Simulation summary

PET-MAD-S 1.6 (machine-learned potential) predicts that Ag3 Ga1 Li4 Mg8 (space group Pm-3m, #221) has a bulk modulus of 46 GPa. GGA-PBEsol predicts that VWCo2Si2 (space group Pmc21) has a bulk modulus of 257 GPa. PET-OMat-S (machine-learned potential) gives Pt6SiGe2 (space group P-6) a bulk modulus of 179 GPa. MACE-MPA-0+D3(BJ) (machine-learned potential) gives Pt1 S4 Sn1 (space group P2/m, #10) a bulk modulus of 51 GPa. SevenNet-0 (machine-learned potential) predicts that Ba2 Ge1 O6 Re1 (space group P-3m1, #164) has a bulk modulus of 74 GPa. GGA-PBE predicts that Cd1 Mg1 O4 Zn2 (space group Amm2, #38) has a bulk modulus of 104 GPa. SevenNet-0 (machine-learned potential) gives Bi2ScTiO6 (space group R3) a bulk modulus of 98 GPa. SevenNet-l3i5 (machine-learned potential) gives Fe1 Mn1 Ti1 V1 (space group P4mm, #99) a bulk modulus of 188 GPa. GGA-PBEsol gives Al2 Nb1 Ru4 Ti1 (space group R-3m, #166) a bulk modulus of 238 GPa. r²SCAN gives Li3Sc (space group Pm-3m) a bulk modulus of 23 GPa. SevenNet-l3i5 (machine-learned potential) predicts that Se1 Te3 (space group Im-3m, #229) has a bulk modulus of 58 GPa. GGA-PBE predicts that MnCoPd2 (space group Pmmm) has a bulk modulus of 151 GPa. GGA-PBE gives Ba4 Hf2 O12 Pb1 Zr1 (space group I4/mmm, #139) a bulk modulus of 140 GPa. MACE-MPA-0 (machine-learned potential) gives O8 Sc1 Ta2 V1 (space group Imm2, #44) a bulk modulus of 200 GPa. LDA gives Ge4 Si1 Sn3 (space group P-43m, #215) a bulk modulus of 61 GPa. PET-MAD-S 1.6 (machine-learned potential) predicts that KNaNiF6 (space group F-43m) has a bulk modulus of 29 GPa.